Compound; Symmetry; Theory; ΔE (vs. P63/m phase) [meV/atom]
ScI3; Cmcm; r2SCAN+D3(BJ); -19.99